Calculated properties

wurtzite cadmium sulfide (P6₃mc), after r2SCAN+rVV10 structural relaxation
functional: CAM-B3LYP
calculated direct gap Eg^dir: 4.80 eV
measured: band gap = 2.41 eV (wurtzite, direct)

cubic silicon nitride
functional: r2SCAN+D3
calculated direct gap Eg^dir: 4.09 eV
measured: band gap = 4.8 eV (c (cubic))